Formula	Symmetry	System	Method	Remark	Result	expt.
tetragonal CoPt5Ge	P4/mmm, no. 123	-	GGA-PBE	-	energy of formation -0.18 eV/atom	-
orthorhombic IrSeBr	Pmn21, no. 31	-	HSE	-	computed band gap 0.88 eV	-
Laves phase Ti2Ni3Si	-	-	r²SCAN	-	density 6.71 g/cm³; energy above competing phases 19 meV/atom; cohesive energy 5.30 eV/atom; states at Fermi level 0.86 per eV per atom	-
monoclinic Ti5Nb7Sn4	P2, no. 3	-	GGA-PBE	-	net moment 0.00 μB/atom	-
orthorhombic Ba2TaO3N	Cmc21, no. 36	no spin	r²SCAN	-	computed least direct gap 1.60 eV	-
BeMnAlO4	Imma	-	r²SCAN+U	-	net moment 0.00 μB/atom	-
hexagonal strontium tungstate	P6422, no. 181	-	GGA-PBE	-	computed least direct gap 4.68 eV	-
CsAlGeSi4	Ama2	-	r²SCAN	-	density 3.43 g/cm³; energy above competing phases 88 meV/atom; cohesive energy 3.85 eV/atom; states at Fermi level 0.11 per eV per atom	-
trigonal SrZnAsH	P3m1, no. 156	-	r²SCAN	-	computed band gap 1.66 eV	-
zircon-type scandium arsenate	-	-	diffusion Monte Carlo on cohesion (with LDA's fixed nodes, against r²SCAN+rVV10)	-	correction by diffusion Monte Carlo to the cohesive energy -0.15 eV per atom	-
trigonal Ni2Ta6C3S6	P-3m1, no. 164	-	r²SCAN+rVV10	-	volume 14.5 Å³/atom	-
tetragonal thorium oxysulfide	P4/nmm, no. 129	-	r²SCAN+rVV10	-	density 8.76 g/cm³; energy above competing phases -120 meV/atom; cohesive energy 7.50 eV/atom	density 8.78 g/cm³ (tetragonal)
trigonal LiNdSe2	P3m1, no. 156	-	r²SCAN+rVV10	-	density 4.76 g/cm³; energy above competing phases 35 meV/atom	-
orthorhombic lithium difluorophosphate	Cmcm, no. 63	-	r²SCAN+rVV10	-	shear modulus 27 GPa; Young's modulus 67 GPa	-
cubic CoSe2	Pa-3	-	GGA-PBE	-	largest atomic moment 0.82 μB; magnetisation 0.21 T; size of the spin polarisation at Fermi level 27 %; lead of parallel spins over the best other order 14 meV per magnetic atom	-
BiAu3S3	R3c	-	HSE	-	computed band gap 1.85 eV	-
orthorhombic V3ReB4	Pmm2, no. 25	-	r²SCAN	-	volume 9.2 Å³/atom	-
monoclinic V2O2N	C2/c, no. 15	-	r²SCAN	-	net moment 0.60 μB/atom	-
orthorhombic Co2NiZn	Pmma, no. 51	-	r²SCAN	the magnetic order is undecided	largest atomic moment 1.94 μB; magnetisation 0.99 T; size of the spin polarisation at Fermi level 65 %; lead of parallel spins over the best other order 3 meV per magnetic atom	-
tetragonal Cs7Fe2F11	I4/mmm, no. 139	-	r²SCAN+U	-	largest atomic moment 3.45 μB; magnetisation 0.00 T; lead of parallel spins over the best other order -6 meV per magnetic atom	-
orthorhombic KSbAsCl7	Ima2, no. 46	-	r²SCAN+rVV10	-	energy of formation -1.24 eV/atom	-
orthorhombic Li2Hg3ZnO4	Pmm2, no. 25	-	HSE	-	computed band gap 1.43 eV	-
orthorhombic AcP3O9	C2221, no. 20	-	r²SCAN0	-	energy of formation -2.83 eV/atom	-
tetragonal FePt5As	P4/mmm, no. 123	-	r²SCAN	-	largest atomic moment 3.69 μB; magnetisation 0.00 T; size of the spin polarisation at Fermi level 0.0 %; lead of parallel spins over the best other order -38 meV per magnetic atom	-